First-principles data

r2SCAN+rVV10 gives a single Mo adatom on the Cu(111) surface alloy with 25 at.% Ge in the outermost layer (remark: the added element's arrangement is assumed) a shortest interatomic distance to Cu at the top of the lowest hopping barrier of 2.54 Å, a zTS − z_top(clean) for the lowest-barrier hop of 1.92 Å, a Bader charge at the saddle point for the most favorable hop of 0.45 e and an abs(ms) of the adatom from Hirshfeld partitioning, saddle point of the lowest-barrier hop of 4.30 μB.